Simulation summary

| Formula | System | Functional | Remark | Shortest Co-N distance across the interface [Å] | Shortest Co-Ta distance across the interface [Å] | Shortest Si-N distance across the interface [Å] | Shortest Si-Ta distance across the interface [Å] |
|---|---|---|---|---|---|---|---|
| coincidence interface of Si-terminated CoSi2(111) with N-terminated WC-type TaN(0001) | 7:12 coincidence cell, rotation angle 10.9°, TaN strained by -2.2% and -2.2% | r²SCAN | an idealized interface; a lower structure may exist; the clean interface may be only metastable | 2.03 | 3.08 | 1.70 | 2.53 |